Calculated properties

gas-phase electron-impact dissociative ionization MoF2(OH) + e⁻ → OH⁺ + MoF2 + 2e⁻ by ωB97M-V//ωB97X-D3(BJ) (remark: not checked against measurements) → thermochemical threshold energy at 0 K 17.40 eV
polar orthorhombic ZrO2 with Si substituting for 6.25% of the cations, film constrained in plane to the (001) net of the polar phase, biaxially strained by -1%, own lowest-energy orientation, alloy modeled by one Zr30Si2O64 SQS by HSE06 on r²SCAN+rVV10 geometries (remark: not checked against measurements) → energy relative to the polar Pca21 film 0.0 meV per formula unit
organosilicate glass (SiCOH) with two methyl groups to three Si (modelled as Si27C18O45H54), one Ne atom, at one cell's bottleneck, centred 1.91 Å from the nearest atom of the undisturbed glass, closest contact Ne to H 2.45 Å, at the transition state by r²SCAN+rVV10 (remark: the glass is a bond-switching model; a lower path may be missing) → Bader charge of Ne -0.02 e, largest displacement of an atom of the glass 0.71 Å, strain energy of the glass 0.04 eV
free-standing monolayer 1H-MoS2 with three empty S columns encircling one ring and one adsorbed Hf atom, where the atom settles on the sheet by r²SCAN+rVV10 → Bader charge of Hf 1.34 e, Hirshfeld moment of Hf 0.00 μB, net spin moment 0 μB, shortest Hf-Mo distance 2.60 Å, shortest Hf-S distance 2.78 Å